Crystal; Space group; Functional; Result
Pd₂Mn; #62; DFT-r2SCAN; "elastic constant (C11) 265 GPa; elastic constant (C12) 122 GPa; elastic constant (C13) 78.2 GPa; elastic constant (C22) 200 GPa; elastic constant (C23) 132 GPa; elastic constant (C33) 260 GPa"
PdSrO₃; #63; DFT-r2SCAN; "elastic constant (C11) 312 GPa; elastic constant (C12) 90.2 GPa; elastic constant (C13) 67.6 GPa; elastic constant (C22) 201 GPa; elastic constant (C23) 128 GPa; elastic constant (C33) 297 GPa"
CrFeMg₁₄O₁₆; #47; r2SCAN+U; "elastic constant (C11) 300 GPa; elastic constant (C12) 107 GPa; elastic constant (C13) 115 GPa; elastic constant (C22) 317 GPa; elastic constant (C23) 88.6 GPa; elastic constant (C33) 269 GPa"
Mn(SCN)₂ (manganese(II) thiocyanate); #12; r2SCAN+rVV10; "elastic constant (C11) 109 GPa; elastic constant (C12) 13.1 GPa; elastic constant (C13) 8.4 GPa; elastic constant (C22) 33.2 GPa; elastic constant (C23) 12.2 GPa; elastic constant (C33) 25.0 GPa"
InAuRhMg; #99; DFT-r2SCAN; "elastic constant (C11) 148 GPa; elastic constant (C12) 104 GPa; elastic constant (C13) 113 GPa; elastic constant (C33) 124 GPa; elastic constant (C44) 57.3 GPa; elastic constant (C66) 67.0 GPa"
Ca3NiPd; P21/m; DFT-r2SCAN; "elastic constant (C44) 25.3 GPa; elastic constant (C55) 16.2 GPa; elastic constant (C66) 23.7 GPa; elastic constant (C15) -2.7 GPa; elastic constant (C25) 6.0 GPa; elastic constant (C35) -8.4 GPa"
AuRhCa₂; #123; DFT-r2SCAN; "elastic constant (C11) 104 GPa; elastic constant (C12) 41.9 GPa; elastic constant (C13) 47.5 GPa; elastic constant (C33) 94.5 GPa; elastic constant (C44) 32.8 GPa; elastic constant (C66) 27.5 GPa"
Ga₃Ni₇; #12; DFT-r2SCAN; "elastic constant (C44) 118 GPa; elastic constant (C55) 57.5 GPa; elastic constant (C66) 111 GPa; elastic constant (C15) 24.2 GPa; elastic constant (C25) 16.1 GPa; elastic constant (C35) -37.7 GPa"